Calculated properties

Crystal, Space group, System, Method, Remark, Result, experiment
WMoO6, Pm, -1.5% biaxial strain in the (001) plane, rVV10, doubtful, hole mass (harmonic mean over directions) 1.745 m_e; energy relative to the unstrained cell 5.293 meV/atom, -
SnGe, P6₃mc, under uniaxial strain of +0.8% in the [112̄0] direction, HSE06, "doubtful: the step to a band edge, which was taken from another method's bands, may not hold here", calculated band gap 0.0 eV, -
PbSrRu2O6, Imm2, -, PBEsol, -, net magnetic moment 0.3 μB per atom, -
Al₄Ga₂AsPSb₄, P3m1, -1.6% (0001) biaxial strain, PBE, -, "energy relative to the unstrained cell 5.606 meV/atom; mean in-plane stress, positive in tension -2.056 GPa", -
Mo₂SeTe₃, P2₁/m, under +3.38% shear between [001] and [010], r2SCAN+D3(BJ), -, calculated band gap 0.0 eV, -
PdSi, P2₁3, -, LDA, -, calculated band gap 0.0 eV, "PdSi (B31, Pnma): band gap 0 eV (a metal, no gap)"
SnCuAg₂, Pm, -, PBE, doubtful: it includes the strain energy of another functional's geometry, formation energy 0.1 eV per atom, -
alpha-quartz GeO₂, P3₁21, +2.4% (0001) biaxial strain, LDA, -, lattice constant a 4.994 Å; lattice constant c 5.582 Å; density 4.324 g/cm³; mean distance to the nearest neighbour 1.755 Å; shortest distance from O to its first shell of neighbours 1.755 Å; longest distance from O to its first shell of neighbours 1.761 Å, "unstrained GeO2 (trigonal, C8 type, P3121): a = 4.972, c = 5.684 Å; unstrained GeO2 (α-quartz type, P3121): density 4.228 g/cm³ (298 K)"
TiZrHf₂O₈, P4̄2m, -1.5% (001) biaxial strain, PBE, -, volume 11 Å³ per atom, -
TiNi₄Si₃, R3, -, MACE-MPA-0 (machine-learned potential), -, volume 12 Å³ per atom, -
Nb₅Ta₃C₈, P3m1, in the unit cell of Ta₃Nb₅N₈, PBEsol, -, calculated band gap 0.0 eV, -
Ga3NPAs, P3m1, -, PBEsol, -, lattice constant a 3.687 Å; lattice constant c 9.121 Å; density 5.088 g/cm³; mean distance to the nearest neighbour 2.170 Å, -
TiZrPb₂O₆, P4/mmm, -, PBE, doubtful: it includes the strain energy of another functional's geometry, formation energy -2.3 eV per atom, -
YScGaN3, Imm2, -, GLLB-SC, -, mean electron effective mass 0.43 electron masses, -
Al₃Rh, P4/mmm, -, PW91, -, density of states within about 0.2 eV of the Fermi level 0.395 states/eV per atom, -
Ga₂NP, P3m1, -3% (0001) biaxial strain, WC, -, density of states at the Fermi level 0.113 states/eV per atom, -